We ran MACE-MPA-0 (machine-learned potential) on SrH2PbO2Br2 (space group Cm) and found that its bulk modulus B is 24 GPa.